Computed values

La₂ScSnN in #123, using the La₂YSnN cell parameters by SCAN => density of states within about 0.2 eV of the Fermi level 0.934 states/eV per atom